Computed values

[the RPA on formation and cohesion (on r2SCAN's orbitals)] BaRhAl4 (Pmma, no. 51): RPA formation energy = -0.57 eV atom⁻¹, RPA atomization energy per atom = 3.96 eV atom⁻¹
[the RPA on formation and cohesion (on r2SCAN's orbitals)] CuAl2-type FeGe2: RPA formation energy = 0.02 eV atom⁻¹, RPA atomization energy per atom = 3.96 eV atom⁻¹
[the RPA on formation and cohesion (on r2SCAN's orbitals)] ordered Hg0.2Cd0.8S (R3m, no. 160): RPA formation energy = -0.66 eV atom⁻¹, RPA atomization energy per atom = 2.47 eV atom⁻¹
[the RPA on formation and cohesion (on r2SCAN's orbitals)] TiIrO4 (Cmmm, no. 65) (remark: from hcp Ti): RPA formation energy = -1.93 eV atom⁻¹
[the RPA on formation and cohesion (on r2SCAN's orbitals)] Fe2Co3Ge (P-3m1, no. 164) (remark: from ferromagnetic hcp Co): RPA formation energy = -0.14 eV atom⁻¹
[the RPA on formation and cohesion (on r2SCAN's orbitals)] HgCd5O6 (C2/m): RPA formation energy = -1.09 eV atom⁻¹, RPA atomization energy per atom = 2.78 eV atom⁻¹
[the RPA on formation and cohesion (on r2SCAN's orbitals)] Ni3Sn (Pmmn) (remark: from white Sn): RPA formation energy = -0.20 eV atom⁻¹ [experimental value: Ni3Sn (MgCd3 type, P63/mmc): formation enthalpy -24.6 kcal/mol (298 K)]
[the RPA on formation and cohesion (on r2SCAN's orbitals)] MgNi2Sb (Fm-3m, no. 225): RPA formation energy = -0.26 eV atom⁻¹, RPA atomization energy per atom = 3.41 eV atom⁻¹
[the RPA on formation and cohesion (on r2SCAN's orbitals)] IrS4 (P21/c, no. 14): RPA formation energy = -0.20 eV atom⁻¹, RPA atomization energy per atom = 3.83 eV atom⁻¹
[the RPA on formation and cohesion (on r2SCAN's orbitals)] MnP-type PdSi (Pnma): RPA formation energy = -0.49 eV atom⁻¹, RPA atomization energy per atom = 4.51 eV atom⁻¹ [experimental value: formation enthalpy -54 kJ/mol]
[the RPA on formation and cohesion (on r2SCAN's orbitals)] BaRh2B2 (I4/mmm, no. 139): RPA formation energy = -0.48 eV atom⁻¹, RPA atomization energy per atom = 5.34 eV atom⁻¹